Computed values

crystal; symmetry; functional; remark; photon energy at which the direct absorption coefficient reaches 1 μm⁻¹ [eV]; calculated onset–gap separation (E_onset − E_gap) [eV]; photon energy at which the direct absorption coefficient reaches 10 μm⁻¹ [eV]; α_dir(589 nm) [per μm]; maximum theoretical PV efficiency for a 0.5-micrometer-thick absorber (direct absorption only) [%]
divanadium pentoxide; Cmcm, no. 63; r²SCAN+rVV10 shifted to the HSE06 gap; -; 4.08; 0.38; 4.13; 0.00; 0.0
TbTmH2Br4; P-6m2; r²SCAN+rVV10 shifted to the HSE06 gap; 4f levels left out; 4.68; 0.09; 4.98; 0.00; 0.0
Ba3LiNbO6; R-3c, no. 167; r²SCAN shifted to the HSE06 gap; -; 4.73; 0.16; 5.19; 0.00; 0.0
C28H18Cl6; P-1, no. 2; r²SCAN+rVV10 shifted to the HSE06 gap; -; 4.58; 0.02; 4.81; 0.00; 0.0
AlBa4NbO8; P21/c, no. 14; r²SCAN shifted to the HSE06 gap; -; 4.81; 0.31; 5.16; 0.00; 0.0
F4Fr2Zn; I4/mmm, no. 139; r²SCAN shifted to the HSE06 gap + SOC; -; 6.88; 0.50; 7.63; 0.00; 0.0
Dy4Si3S12; P21/c; r²SCAN shifted to the HSE06 gap; 4f levels left out; 3.51; 0.22; 4.21; 0.00; 1.2
Na3(CO3)F; R-3c; r²SCAN shifted to the HSE06 gap; -; 7.48; 1.13; 8.41; 0.00; 0.0
RbP4N7; Pnma; r²SCAN shifted to the HSE06 gap; -; 5.58; 0.26; 6.21; 0.00; 0.0
MoO9Sc2Sr3; C2/m, no. 12; r²SCAN shifted to the HSE06 gap; -; 3.23; 0.07; 3.58; 0.00; 2.7
calcium pentafluoroaluminate; P212121, no. 19; r²SCAN shifted to the HSE06 gap; -; 10.06; 0.21; 10.90; 0.00; 0.0
AlF12Na6; R-3, no. 148; r²SCAN shifted to the HSE06 gap; -; 3.56; 0.60; 4.15; 0.00; 1.5
C13H17FO2; C2, no. 5; r²SCAN+rVV10 shifted to the HSE06 gap; -; 5.26; 0.00; 5.29; 0.00; 0.0
C6H12F6N2OSi; P21, no. 4; r²SCAN+rVV10 shifted to the HSE06 gap; -; 5.87; 0.02; 5.88; 0.00; 0.0
PbSr5Te6; C2/m, no. 12; r²SCAN+rVV10 shifted to the HSE06 gap; -; 3.25; 0.52; 3.58; 0.00; 2.1
C2H14N2Nd2O16S4; P21/c, no. 14; r²SCAN+rVV10 shifted to the HSE06 gap; 4f levels left out; 6.45; 0.05; 6.97; 0.00; 0.0
C8H6CrO3; P21/c, no. 14; r²SCAN+rVV10 shifted to the HSE06 gap; -; 4.84; 0.01; 4.93; 0.00; 0.0
KLa(SO4)2·H2O; P3221, no. 154; r²SCAN shifted to the HSE06 gap; -; 7.67; 0.01; 7.76; 0.00; 0.0
C16H11Cl2NO4; P-1; r²SCAN+rVV10 shifted to the HSE06 gap; -; 3.72; 0.03; 3.80; 0.00; 0.5
H4MgN12P6; Cmce, no. 64; r²SCAN shifted to the HSE06 gap; -; 5.86; 0.22; 6.83; 0.00; 0.0
ordered Sr0.5Ca0.5S; R-3m, no. 166; r²SCAN+rVV10 shifted to the HSE06 gap; -; 4.09; 0.71; 4.20; 0.00; 0.0
Cs6NpO6; R-3; r²SCAN shifted to the HSE06 gap; -; 4.71; 1.26; 5.09; 0.00; 0.0
AlSCl; Pca21; r²SCAN+rVV10 shifted to the HSE06 gap; -; 5.80; 0.15; 5.95; 0.00; 0.0
Cl3KPb; Cmcm, no. 63; r²SCAN+rVV10 shifted to the HSE06 gap; -; 4.46; 0.25; 4.83; 0.00; 0.0
BiCsI6Li2; R-3, no. 148; r²SCAN+rVV10 shifted to the HSE06 gap; -; 3.78; 0.10; 3.81; 0.00; 0.3
C14H26N4O10; P-1; r²SCAN+rVV10 shifted to the HSE06 gap; -; 4.41; 0.02; 4.41; 0.00; 0.0
O5RhScSr2; Cmc21, no. 36; r²SCAN shifted to the HSE06 gap; -; 3.01; 0.11; 3.88; 0.00; 3.7
C12H8Br2N4Ni; Fdd2, no. 43; r²SCAN+rVV10 shifted to the HSE06 gap; -; 3.70; 0.68; 4.19; 0.00; 0.6
kieserite (MgSO4·H2O); -; r²SCAN shifted to the HSE06 gap; -; 8.97; 1.30; 9.70; 0.00; 0.0
KIrZnH6; P312; r²SCAN shifted to the HSE06 gap + SOC; -; 4.26; 0.67; 5.12; 0.00; 0.0
B2F8RbTl; R-3m, no. 166; r²SCAN shifted to the HSE06 gap; -; 7.63; 0.55; 7.73; 0.00; 0.0
potassium strontium hexanitrocuprate(II); Fmmm, no. 69; r²SCAN shifted to the HSE06 gap; -; 2.86; 0.02; 4.26; 0.00; 3.8